{"formula": "HfTi3MoS10 (hafnium titanium molybdenum sulfide)", "sg": "P3m1", "case": "using the HfTi3MoSe10 cell parameters", "xc": "rev-vdW-DF2", "D(E) averaged from about 0.4 eV below to about 0.4 eV above E_F [states/eV per atom]": 0.364}
{"formula": "Pd2ScTe3 (palladium scandium telluride)", "sg": "P-3m1", "xc": "DFT-PBEsol", "D(E) averaged from about 0.4 eV below to about 0.4 eV above E_F [states/eV per atom]": 0.512}
{"formula": "W-Ir-Co compound WIr2Co", "sg": "I4/mmm", "case": "↑↑ spin arrangement", "xc": "DFT-PBEsol", "D(E) averaged from about 0.4 eV below to about 0.4 eV above E_F [states/eV per atom]": 0.850, "spin polarization ratio near the Fermi energy [%]": -15.52, "largest atomic spin magnetic moment [μ_B]": 1.190}
{"formula": "Co-Ir-Pt-Al compound CoIrPt4Al8", "sg": "C2/m", "case": "biaxial ε_∥ = -0.8%, (010) plane", "xc": "DFT-PBEsol", "D(E) averaged from about 0.4 eV below to about 0.4 eV above E_F [states/eV per atom]": 0.198, "strain energy [meV atom⁻¹]": 1.935, "average in-plane stress (tensile positive) [GPa]": -2.671}
{"formula": "Nb-Ta compound Nb11Ta", "sg": "Cmmm", "case": "under 3 GPa pressure", "xc": "DFT-PBEsol", "D(E) averaged from about 0.4 eV below to about 0.4 eV above E_F [states/eV per atom]": 1.367}
{"formula": "Fe3In2Si4 (iron indium silicide)", "sg": "Cmcm", "xc": "DFT (LDA)", "D(E) averaged from about 0.4 eV below to about 0.4 eV above E_F [states/eV per atom]": 0.434}
{"formula": "Ni-Pd-Au-Sn compound Ni8PdAuSn2", "sg": "P-1", "case": "under 7.5 GPa pressure", "xc": "SOGGA", "D(E) averaged from about 0.4 eV below to about 0.4 eV above E_F [states/eV per atom]": 1.216}
{"formula": "Co2AlSi (cobalt aluminum silicide)", "sg": "Fm-3m", "case": "FM state", "xc": "GW (G0W0@PBE)", "D(E) averaged from about 0.4 eV below to about 0.4 eV above E_F [states/eV per atom]": 0.400, "spin polarization ratio near the Fermi energy [%]": 68.11}
{"formula": "Y-Ga compound YGa3", "sg": "I4/mmm", "xc": "optB88-vdW", "D(E) averaged from about 0.4 eV below to about 0.4 eV above E_F [states/eV per atom]": 0.500}
{"formula": "Ag-Al-Ga compound Ag4AlGa", "sg": "Pmc2_1", "xc": "r²SCAN+SOC", "D(E) averaged from about 0.4 eV below to about 0.4 eV above E_F [states/eV per atom]": 0.223}
{"formula": "Y-Cr-Ga compound YCrGa5", "sg": "P4/mmm", "case": "FM state", "xc": "DFT (LDA)", "D(E) averaged from about 0.4 eV below to about 0.4 eV above E_F [states/eV per atom]": 0.464, "spin polarization ratio near the Fermi energy [%]": -12.14, "largest atomic spin magnetic moment [μ_B]": 1.929}
{"formula": "Pb2SnNb3O9 (lead tin niobium oxide)", "sg": "Cmmm", "xc": "r²SCAN-L", "D(E) averaged from about 0.4 eV below to about 0.4 eV above E_F [states/eV per atom]": 0.380}
{"formula": "W3TaS5Te3", "sg": "P3m1", "case": "biaxially strained by -2.25% in the (0001) plane, cell otherwise fixed", "xc": "r²SCAN+D3(BJ)", "D(E) averaged from about 0.4 eV below to about 0.4 eV above E_F [states/eV per atom]": 0.223, "strain energy [meV atom⁻¹]": 16.82, "average in-plane stress (tensile positive) [GPa]": -5.960}
{"formula": "Cu2CdSnTe4 (copper cadmium tin telluride)", "sg": "Aem2", "xc": "DFT-r2SCAN", "D(E) averaged from about 0.4 eV below to about 0.4 eV above E_F [states/eV per atom]": 0.297, "Hill-averaged shear modulus G_H [GPa]": 16.15, "Young's modulus E in the Hill approximation [GPa]": 43.37, "ν_H": 0.343, "isotropic aggregate V_P [km/s]": 3.374, "isotropic aggregate V_S [km/s]": 1.651}
{"formula": "Co-Au-Sn compound Co3Au3Sn2", "sg": "Pm", "case": "uniaxially strained by +2% along [010]", "xc": "DFT-HSE06", "D(E) averaged from about 0.4 eV below to about 0.4 eV above E_F [states/eV per atom]": 0.271, "largest atomic spin magnetic moment [μ_B]": 1.900}
{"formula": "Ti-Nb-Al compound Ti2NbAl9", "sg": "C2/m", "case": "biaxial ε_∥ = +3%, (001) plane", "xc": "DFT-PBEsol", "D(E) averaged from about 0.4 eV below to about 0.4 eV above E_F [states/eV per atom]": 0.356, "strain energy [meV atom⁻¹]": 20.02, "average in-plane stress (tensile positive) [GPa]": 6.663}
{"formula": "Ag-Mn-Bi compound AgMnBi", "sg": "P4/nmm", "xc": "DFT (LDA)", "D(E) averaged from about 0.4 eV below to about 0.4 eV above E_F [states/eV per atom]": 0.603, "largest atomic spin magnetic moment [μ_B]": 3.350}
{"formula": "titanium(IV) telluride", "sg": "Pa-3", "xc": "DFT (LDA)", "D(E) averaged from about 0.4 eV below to about 0.4 eV above E_F [states/eV per atom]": 1.321, "largest atomic spin magnetic moment [μ_B]": 0.000, "spin polarization ratio near the Fermi energy [%]": 32.84}
{"formula": "Al3HfRh8", "sg": "P3m1", "xc": "DFT-HSE06", "D(E) averaged from about 0.4 eV below to about 0.4 eV above E_F [states/eV per atom]": 0.515}
{"formula": "Hf2ZrW3N6 (hafnium zirconium tungsten nitride)", "sg": "P-62m", "xc": "DFT-r2SCAN", "D(E) averaged from about 0.4 eV below to about 0.4 eV above E_F [states/eV per atom]": 0.164}
{"formula": "Hf3Co2Ni2Si5", "sg": "Pmm2", "case": "at 4 GPa", "xc": "DFT-PBEsol", "D(E) averaged from about 0.4 eV below to about 0.4 eV above E_F [states/eV per atom]": 0.586}
{"formula": "SnGa4Sb2Te", "sg": "Cm", "xc": "DFT-PBEsol", "D(E) averaged from about 0.4 eV below to about 0.4 eV above E_F [states/eV per atom]": 0.111, "ΔE vs. I-42m order [meV atom⁻¹]": 24.89}
{"formula": "PdPt3Ge8 (palladium platinum germanide)", "sg": "Pm-3m", "xc": "LAK", "D(E) averaged from about 0.4 eV below to about 0.4 eV above E_F [states/eV per atom]": 0.409}
{"formula": "Hf4MoGe3 (hafnium molybdenum germanide)", "sg": "I4/mcm", "xc": "DFT-PBEsol", "D(E) averaged from about 0.4 eV below to about 0.4 eV above E_F [states/eV per atom]": 0.542, "Hill-averaged shear modulus G_H [GPa]": 74.32, "Young's modulus E in the Hill approximation [GPa]": 193.3, "elastic tensor component C11 [GPa]": 300.7, "elastic tensor component C12 [GPa]": 118.8, "elastic tensor component C13 [GPa]": 82.72}